According to harmonic transition-state theory on rev-vdW-DF2, the reaction cyclo[C(CH3)N(CH3)SiN(CH3)]* → SiN(C(CH3)(NCH3))(CH3)* on Ir(111) (remark: this method missed its lab check on barriers) has a log10(k_f/s⁻¹) at 200 °C of 6.8, a log10(k_f/s⁻¹) at 300 °C of 7.9, a log10(k_f/s⁻¹) at 400 °C of 8.6 and a common logarithm of the rate constant of the back reaction in s⁻¹ at 300 °C of 6.4.
At the rev-vdW-DF2 level, the band of the rock of CH3 bonded to Si (2 modes per cell) at the reacting site after the step O-H* + SiMe2(NMe2)2 → O-SiMe(NMe2)2* + CH4 on OH-terminated α-cristobalite SiO₂(101) with 4.9 single Si-OH groups per nm² (1.6 nm² per periodic cell) (remark: such values missed their lab check in r2SCAN+rVV10; the product may have lower forms) shows a harmonic vibrational frequency (intensity-weighted average) of 793 1/cm.
At the r2SCAN-D4/SMD//B3LYP-D4 level, the aqueous cleavage of the Si-N bond of Si(NHSiH3)2(NH2)-NHSiH3 (a cluster model of silicon nitride) by water (helped by H3PO4) (3 further explicit waters, etchant at 1 mol/L, associative path) (remark: this method missed its lab check) shows a ΔG_RC relative to isolated reactants (T = 25 °C) of -5.6 kJ/mol, a G(TS1) − G(separated reactants) for Si–O formation at 25 °C of 31.8 kJ/mol, a G_rel of the 1st intermediate (adduct, T = 25 °C, referenced to separated reactants) of 8.7 kJ/mol, a Gibbs free energy of TS2 (2 H transfers) relative to the separated reactants at 25 °C of 10.6 kJ/mol, a free energy of intermediate 2 (an adduct) with respect to the isolated reactants at 25 °C of -16.1 kJ/mol and a G(TS3, Si-N breaking) − ΣG(isolated reactants) at 25 °C of -11.5 kJ/mol.
At the r2SCAN level, wz-GaN:Zn,Ti with 4.17% Zn and 4.17% Ti as percentages of all cation sites (zero stress, one Ga₄₄Zn₂Ti₂N₄₈ special quasirandom structure (SQS)) (remark: not checked against measurements) shows a k_t^2 of 1.5 %.
At the r2SCAN+rVV10 level, the reaction [C5H6O2]H* + HfCpCl3 → [C5H6O2]Hf(C5H5)Cl2* + HCl (HfCpCl3 = trichloro(cyclopentadienyl)hafnium) at a full inhibitor layer of acetylacetone (enol) (bound by Hacac → C5H7O2* + ½ H2; 2.5 per nm²) on clean Ru(0001) (in-plane cell area 1.57 nm²) (remark: not checked against measurements) shows a ΔE_r for non-interacting reactants going to non-interacting products of 0.33 eV.
At the harmonic transition-state theory on RPBE//rev-vdW-DF2 level, *SiI₂OCH(CH₃)₂ → *SiIOCH(CH₃)₂ + *I on C54-TiSi₂(111) (Si-terminated) shows a log10(k_f/s⁻¹) at 200 °C of 13.0, a log10(k_f/s⁻¹) at 300 °C of 13.1, a log10(k_f/s⁻¹) at 400 °C of 13.1 and a lg(k_rev/s⁻¹) at 300 °C, site-normalised, unit coverages of 10.4.
At the r2SCAN level, H in an interstitial site at the coherent twin boundary with (111) twin plane in InAs (space group F4̄3m) (rotational twin, charge state +1) (remark: not checked against measurements) shows a minimum segregation energy over sites in the planar fault, for the side of the polar fault on which the defect has the lower energy, negative if bound to the fault of -0.027 eV.
According to optB88-vdW//r2SCAN+rVV10, the reaction Hf(NMe2)4 → Hf(NMe2)3* + NMe2* (Hf(NMe2)4 = tetrakis(dimethylamido)hafnium) at a full inhibitor layer of iodoethane (bound by EtI → C2H5* + I*; 2.7 per nm²) on clean Cu(111) (in-plane cell area 1.48 nm²) (remark: not checked against measurements; an unconfirmed saddle; the inhibitors move aside, over an unknown barrier) has a transition-state level, with the zero of energy at the separated reactants of 0.77 eV and an E_a from the adsorbed state of 1.66 eV.